Simulation summary

formula; space group; theory; remark; E_f [eV atom⁻¹]
Cu3Ga3SiSe8; P-4; PBEsol; -; -0.4
ScZr4; I4/m, #87; HSE06; -; 0.1
MnAlH6; R-3, #148; r2SCAN; doubtful: it relaxed to a cell whose proportions differ from the given one's by over 8%; 0.1
Ca2Rh2Hg; Immm, #71; HSE06; -; -0.5
MgNiGa; I4mm, #107; LDA; -; -0.3
Ti4WCu3; P4/mmm, #123; LDA; doubtful: it includes the strain energy of another functional's geometry; 0.0
Sc6PdAuIn4; I4/mmm, #139; r2SCAN; -; -0.7
Pb4CdSe5; I4/m, #87; PET-MAD-S 1.6 (machine-learned potential); -; -0.7
In2GaAlN4; P3m1; HSE06; -; -0.4
HfPdIn; Cmcm, #63; MS0; doubtful: it includes the strain energy of another functional's geometry; -0.6
Ag3Al2GaSe6; C2; SevenNet-0 (machine-learned potential); -; -0.6
InB5P6; R3, #146; LDA; -; -0.2